| Crystal | Symmetry | observed | Method | Cohesive energy [eV/atom] |
|---|---|---|---|---|
| zinc-blende ZnSe | - | cohesive energy = 2.58 eV per atom (bulk 3D crystal) | AFQMC | 2.866 |
| calcium fluoride | Fm-3m | cohesive energy = 5.348 eV per atom (enthalpy of atomization) | AFQMC | 5.446 |
| silver gallium sulfide | P3m1 | - | AFQMC | 3.483 |
| NiAs-type BaO | P63/mmc | BaO (Fm-3m): cohesive energy = 235 kcal/mol (six-coordinate structure) | AFQMC | 5.078 |
| rock-salt KCl | Fm-3m | cohesive energy = 656 kJ/mol, or 3.4 eV per atom (heats of formation) | AFQMC | 3.387 |
| silver aluminum sulfide | P3m1 | - | AFQMC | 4.003 |
| Ba1 K1 P1 | F-43m | - | AFQMC | 2.903 |